crystal	space group	system	functional	remark	result
CrCoPt2	P4/mmm	-	DFT-LDA	doubtful	magnetic moment 0.28 μB per atom
Cd4SSe2Te	I-42m, No. 121	-	r2SCAN meta-GGA	-	formation energy -0.70 eV per atom
Ru3Ge	Fm-3m	on the lattice of Fe3Ge	DFT (PBEsol)	-	magnetic moment 0.00 μB per atom
O6ScY3	R3, No. 146	uniaxial strain ε = +0.8% along [0001]	r2SCAN+D3(BJ)-ATM	doubtful	hole mass (harmonic mean over directions) 2.503 m_e